Computed values

1. BaPdZn2 (Cmcm, No. 63), (001) face, 3.8 Å thin film: DFT-LDA work function 3.74 eV
2. HfNbWC3 (P3m1, No. 156), point defect Ti_Hf, on 1 of 4 sublattice sites: DFT-LDA density of states within about 0.4 eV of the Fermi level 0.291 states/eV per atom
3. SrRh2SiGe (P4/nmm, No. 129): DFT (PBEsol) (remark: doubtful) density of states within about 0.2 eV of the Fermi level 0.540 states/eV per atom
4. CaHOF (Pmn2_1, No. 31), (100) face, 7.0 Å thin film: HSE06 hybrid DFT calculated smallest direct gap 5.898 eV